[r2SCAN meta-GGA] H interstitial at the coincidence-lattice interface between Al3Sc(111) and N-terminated wurtzite AlN(000-1), most favourable interstitial site, a single solute atom per 1.16 nm², 4:13 in-plane cell ratio, misoriented by 13.9°, AlN strained 3.2%/3.2% (remark: not checked against measurements; an idealized interface, with no sites tried inside the AlN): ΔE_seg (bulk interstitial reference in Al3Sc, negative = segregation favored) = -1.03 eV